{"compound": "Cr2P", "space_group": "Pnnm", "method": "DFT-r2SCAN", "shear modulus [GPa]": 78, "Young's modulus [GPa]": 182}
{"compound": "beta-calcium tetraborate", "method": "DFT-r2SCAN", "shear modulus [GPa]": 124, "Young's modulus [GPa]": 288}
{"compound": "TiWC₂", "space_group": "P6₃/mmc, no. 194", "method": "DFT-r2SCAN", "shear modulus [GPa]": 247.4, "Young's modulus [GPa]": 594}
{"compound": "Ba₂ZnMoO₆", "space_group": "R3̄m, no. 166", "method": "DFT-r2SCAN", "shear modulus [GPa]": 56, "Young's modulus [GPa]": 145}
{"compound": "Ti₂Co₂NiCuInSn", "space_group": "Pmm2, no. 25", "method": "DFT-PBEsol", "shear modulus [GPa]": 58, "Young's modulus [GPa]": 155}
{"compound": "CrNb11O12", "space_group": "I4/mmm", "method": "DFT-r2SCAN", "shear modulus [GPa]": 150, "Young's modulus [GPa]": 376}
{"compound": "BaIn₂Sn₂As₂", "space_group": "R3̄m, no. 166", "method": "r2SCAN+rVV10", "shear modulus [GPa]": 28, "Young's modulus [GPa]": 70}
{"compound": "hexagonal Mn₅Si₃", "method": "DFT-r2SCAN", "shear modulus [GPa]": 88, "Young's modulus [GPa]": 219}
{"compound": "ZrF₄ (zirconium tetrafluoride)", "space_group": "P2₁/c, no. 14", "method": "DFT-r2SCAN", "shear modulus [GPa]": 42, "Young's modulus [GPa]": 112}
{"compound": "RbKS₂", "space_group": "P6̄2m, no. 189", "method": "r2SCAN+rVV10", "shear modulus [GPa]": 10, "Young's modulus [GPa]": 25}
{"compound": "Fe₃CoIr₂", "space_group": "P3̄m1, no. 164", "method": "DFT-r2SCAN", "shear modulus [GPa]": 84, "Young's modulus [GPa]": 225}
{"compound": "YCoC", "space_group": "P4₂/mmc, no. 131", "method": "DFT-r2SCAN", "shear modulus [GPa]": 68, "Young's modulus [GPa]": 175}
{"compound": "Mn3Ir2Al", "space_group": "Fd-3m", "method": "DFT-r2SCAN", "shear modulus [GPa]": 66, "Young's modulus [GPa]": 172}
{"compound": "Ca₃LaAs₃", "space_group": "P2₁3, no. 198", "method": "DFT-r2SCAN", "shear modulus [GPa]": 31, "Young's modulus [GPa]": 77}
{"compound": "BiSbSe3", "space_group": "R3m", "method": "r2SCAN+rVV10", "shear modulus [GPa]": 21, "Young's modulus [GPa]": 52}
{"compound": "NiPd₆In", "space_group": "Fm3̄m, no. 225", "method": "DFT-r2SCAN", "shear modulus [GPa]": 46, "Young's modulus [GPa]": 126}
{"compound": "Rb₈Ba₆Lu₆SnTe₇O₄₂", "space_group": "R3̄, no. 148", "method": "DFT-r2SCAN", "shear modulus [GPa]": 94, "Young's modulus [GPa]": 231}
{"compound": "Cd₂AlSbSe₂", "space_group": "R3m, no. 160", "method": "r2SCAN+rVV10", "shear modulus [GPa]": 20, "Young's modulus [GPa]": 52}
{"compound": "Fe₃O₅", "space_group": "C2/c, no. 15", "method": "r2SCAN+U", "shear modulus [GPa]": 78, "Young's modulus [GPa]": 204}
{"compound": "Sr₂PbTiO₆", "space_group": "P2₁/c, no. 14", "method": "DFT-r2SCAN", "shear modulus [GPa]": 77, "Young's modulus [GPa]": 198}
{"compound": "NaSiBO₄", "space_group": "P6₃, no. 173", "method": "DFT-r2SCAN", "shear modulus [GPa]": 75, "Young's modulus [GPa]": 177}
{"compound": "MnHfN₂", "space_group": "P3m1, no. 156", "method": "r2SCAN+U", "shear modulus [GPa]": 75, "Young's modulus [GPa]": 199}
{"compound": "SrCaCrTiO6", "space_group": "C2/c", "method": "r2SCAN+U", "shear modulus [GPa]": 107, "Young's modulus [GPa]": 270}
{"compound": "Al2Se3", "space_group": "R-3c", "method": "DFT-r2SCAN", "shear modulus [GPa]": 45, "Young's modulus [GPa]": 114}